Computed values

PBEsol on rescaled r2SCAN geometries gives a free-standing 0.71 nm thick (001) film of TiSi2 (space group Cmcm) (4 atomic layers, 300 K, current along [1-10]) (remark: not checked against measurements) a ballistic conductance per unit width at E − E_F = -0.2 eV of 5.01 G₀/nm, a ballistic conductance per unit width at E − E_F = -0.1 eV of 5.37 G₀/nm, a ballistic conductance per unit width at E − E_F = +0.1 eV of 4.18 G₀/nm and a ballistic conductance per unit width at E − E_F = +0.2 eV of 3.08 G₀/nm.
r²SCAN gives a freestanding (101) thin film (t = 0.83 nm) of Al3Zr (space group I4/mmm) (D0₂₃, 17 atomic layers, symmetric Al termination, cleaved 0.49 Å above the next Al plane, 300 K, transport along [010]) (remark: not checked against measurements) a ballistic conductance per unit width at E − E_F = -0.2 eV of 4.22 G₀/nm, a ballistic conductance per unit width at E − E_F = -0.1 eV of 4.18 G₀/nm, a ballistic conductance per unit width at E − E_F = +0.1 eV of 3.98 G₀/nm and a ballistic conductance per unit width at E − E_F = +0.2 eV of 4.30 G₀/nm.
RPBE on rescaled r2SCAN geometries gives a freestanding (110) thin film (t = 1.13 nm) of NZr (space group Fm-3m) (7-monolayer film, J ∥ [001], 300 K) (remark: not checked against measurements) a ballistic conductance per unit width at E − E_F = -0.2 eV of 10.1 G₀/nm, a ballistic conductance per unit width at E − E_F = -0.1 eV of 11.1 G₀/nm, a ballistic conductance per unit width at E − E_F = +0.1 eV of 12.2 G₀/nm and a ballistic conductance per unit width at E − E_F = +0.2 eV of 12.6 G₀/nm.
r²SCAN predicts that a freestanding (0001) thin film (t = 3.94 nm) of Ti (space group P63/mmc) (17-monolayer film, J ∥ [11-20], 300 K) (remark: not checked against measurements; magnetic here, unlike the bulk, perhaps spuriously; functionals differ widely on its moments) has a ballistic conductance per unit width at E − E_F = -0.2 eV of 26.5 G₀/nm, a ballistic conductance per unit width at E − E_F = -0.1 eV of 27.3 G₀/nm, a ballistic conductance per unit width at E − E_F = +0.1 eV of 34.7 G₀/nm and a ballistic conductance per unit width at E − E_F = +0.2 eV of 45.1 G₀/nm.
r²SCAN predicts that a freestanding (001) thin film (t = 2.95 nm) of AsNb (space group I41md) (20 atomic layers thick, inequivalent surfaces, Nb-terminated top covered by an ordered nitrogen overlayer at 8.3 atoms nm⁻², T = 300 K, current ∥ the more conductive in-plane ⟨100⟩ axis) (remark: not checked against measurements) has a ballistic conductance per unit width at E − E_F = -0.2 eV of 12.3 G₀/nm, a ballistic conductance per unit width at E − E_F = -0.1 eV of 11.5 G₀/nm, a ballistic conductance per unit width at E − E_F = +0.1 eV of 6.26 G₀/nm and a ballistic conductance per unit width at E − E_F = +0.2 eV of 6.48 G₀/nm.
r²SCAN predicts that a free-standing 0.76 nm thick (111) film of OsSi (space group Pm-3m) (9 atomic layers, both faces Si-terminated, 300 K, current along [10-1]) (remark: not checked against measurements) has a ballistic conductance per unit width at E − E_F = -0.2 eV of 7.13 G₀/nm, a ballistic conductance per unit width at E − E_F = -0.1 eV of 6.10 G₀/nm, a ballistic conductance per unit width at E − E_F = +0.1 eV of 5.93 G₀/nm and a ballistic conductance per unit width at E − E_F = +0.2 eV of 4.39 G₀/nm.